Calculated properties

| compound | space group | system | functional | remark | result |
|---|---|---|---|---|---|
| titanium monosilicide (TiSi) | #65 | (0 1 0) surface plane, 12.7 Å slab | DFT (PBEsol) | doubtful: it includes the strain energy of another functional's geometry | surface energy 1.39 J/m^2 |
| Zr2HfN3 | #164 | Nb-for-Zr substitution (site 1 of 2), x_Nb = 25% | DFT (PBEsol) | - | density of states within about 0.4 eV of the Fermi energy 0.293 states/eV per atom |
| Zn5S3SeTe | Imm2 | - | PET-MAD-S 1.6+D3(BJ) (machine-learned potential) | - | mean atomic volume 21.5 Å^3/atom |
| baddeleyite-type hafnia | - | Cu-for-Hf substitution, x_Cu = 25% | PBEsol+U | - | total magnetic moment per cell 1 μB; largest local magnetic moment (spin contribution) 0.327 μB |